Calculated properties

Cs₂SCl₄ [I4/mmm]
functional: r2SCAN+rVV10 shifted to the HSE06 gap
refractive index for 589 nm light polarised normal to the c axis: 2.01
index of refraction along c at a wavelength of 589 nm: 1.58

ordered ScIn₀.₅Ga₀.₅ [P4/mmm]
functional: r2SCAN
average net Bader charge per Sc atom: 1.30 e
average net Bader charge per In atom: -1.15 e
average net Bader charge per Ga atom: -1.45 e

C12H9BrCl2N2O4 [P-1]
functional: r2SCAN+rVV10
number of electrons in occupied 2p states per N atom: 3.3
occupied N 2p band center relative to the valence band maximum: -6.17 eV
number of electrons in occupied 4p states per Br atom: 5.0
occupied Br 4p band center relative to the valence band maximum: -2.81 eV
number of electrons in occupied 3p states per Cl atom: 5.0
occupied Cl 3p band center relative to the valence band maximum: -3.82 eV

RbBaNbSe₄ [P2₁/m]
functional: r2SCAN+rVV10
effective mass of electrons: 1.40 mₑ